We ran DFT (r2SCAN) on AuInTa$_{6}$ (space group P4/mmm, No. 123) and found that its magnetic moment per atom is 0.00 Bohr magnetons per atom. We ran DFT (r2SCAN) on Hf$_{3}$P (space group I-4, No. 82) and found that its magnetic moment per atom is 0.00 Bohr magnetons per atom.